Simulation summary

zinc blende cobalt(II) selenide; r2SCAN+rVV10; magnetic moment: 0.00 μB per atom
BaAc4P4S in No. 87; r2SCAN; volume: 31.8 Å³ per atom
Ti6Ru7Be in R-3, (3-1-21) surface; r2SCAN; work function: 4.00 eV
BBO (BaB2O4) in No. 15; r2SCAN+rVV10; magnetic moment: 0.00 μB per atom